First-principles data

Q: What does PBEsol give for the (001) facet of GaOs4Si3 [P4/mmm, no. 123]?
A: The specific surface energy is 2.04 J/m².

Q: What does r2SCAN give for the (100) facet of Ag2AsS3 [Cm, no. 8] (remark: may be polar)?
A: The specific surface energy is 0.25 J/m².

Task: estimate the r²SCAN+rVV10 result for the (111) facet of PtCuO2 [Pmna, no. 53].
Answer: specific surface energy 1.48 J/m²

Task: estimate the r2SCAN result for the (11-22) surface of Rb2TeO3 [P-3] (remark: perhaps lowered by a distortion).
Answer: specific surface energy 0.26 J/m²

Q: What does r2SCAN give for the (001) facet of Nb9TaO [P4/mmm, no. 123]?
A: The specific surface energy is 1.30 J/m².

Task: estimate the r2SCAN result for the (310) surface of MgSiAs2 [C222] (remark: may be polar).
Answer: specific surface energy 0.73 J/m²

Task: estimate the r2SCAN result for the (110) facet of SiP [P42/m, no. 84].
Answer: specific surface energy 0.65 J/m²

Q: What does r2SCAN give for the (011) facet of AlZnNOF6 [Pnma, no. 62]?
A: The specific surface energy is 0.47 J/m².

Task: estimate the PBEsol result for the (131) facet of Zr4MgN6 [C2/m, no. 12].
Answer: specific surface energy 1.26 J/m²

Q: What does r2SCAN give for the (10-12) facet of CrMoC2 [P-6m2, no. 187] (NSP calculation)?
A: The specific surface energy is 3.40 J/m².

Q: What does r2SCAN give for the (321) facet of Ce3N4 [I-43d, no. 220] (remark: perhaps lowered by a distortion)?
A: The specific surface energy is 1.16 J/m².

Q: What does r2SCAN give for the (211) facet of ScAgS2 [I41/amd, no. 141]?
A: The specific surface energy is 0.50 J/m².